Task: estimate the hybrid DFT (HSE06) result for a Ga(As)-C(As) pair in zincblende GaAs (in its lowest form at each charge) (remark: the spin is unsure; it may have changed its form).
Answer: ΔE_f at -2% biaxial strain in the (001) plane, lowest-energy defect orientation, q = +1, E_F = E_VBM -248 meV